Computed values

r²SCAN gives the stack of N-terminated rock-salt TaN(111) (bottom) and fcc Rh(111) (top) (layers listed bottom to top, 3:4 commensurate supercell, up to 0.1% strain, close-packed directions misaligned by 30° between successive crystals) (remark: an idealized interface; a layer is distorted or partly rebuilt) an interlayer spacing (between the lower TaN and the upper Rh) of 2.75 Å and a N–Rh distance of closest approach between TaN and the Rh on top of it of 3.19 Å.
r²SCAN predicts that the Ti-terminated C49 TiSi2(010) / 7 atomic planes of Ta-terminated rock-salt TaN(111) / Ti-terminated C49 TiSi2(010) junction (bottom-to-top order, 8:12:8 commensurate interface supercell (surface cells per layer), max. strain 2.9%, layer-to-layer twist of close-packed rows 11°, then 11°) (remark: an idealized interface) has a d_interlayer (TaN/top TiSi2) of 2.25 Å, a minimum N-Si distance at the interface between the TaN and the upper TiSi2 of 3.37 Å, a minimum N-Ti distance at the interface between the TaN and the upper TiSi2 of 3.61 Å, a minimum Ta-Si distance at the interface between the TaN and the upper TiSi2 of 2.63 Å and a minimum Ta-Ti distance at the interface between the TaN and the upper TiSi2 of 2.67 Å.